Calculated properties

Compound  System  Theory  Remark  Transition-state destabilisation relative to the clean surface, both energies referenced to the gas (positive = less stable) [eV]
the reaction N2H4* → NH2NH* + H* on Mo(110) precovered with 2.3 (Cp) per nm²  1.75 nm² cell  r2SCAN+rVV10//rev-vdW-DF2  the same calculation in rev-vdW-DF2 missed its lab check on clean surfaces' barriers; the barrier may be too high, as the path starts above the reactants' lowest state; the clean surface's cell may differ in width  0.51
reaction H2* → 2 H* on Ru(0001) precovered with 2.5 chd per nm²  1.59 nm² cell, chd: 1,3-cyclohexadiene  rev-vdW-DF2  this method missed its lab check on clean surfaces' barriers; the clean surface's cell may differ in width  0.22